Calculated properties

With DFT-r2SCAN, we obtain for CaSc2FeSe6 [R-3, No. 148] a ΔE_f of -1.38 eV per atom.
Calculations on VZr2NbO8 [Cmm2] with DFT-r2SCAN yield a ΔE_f of -3.26 eV per atom.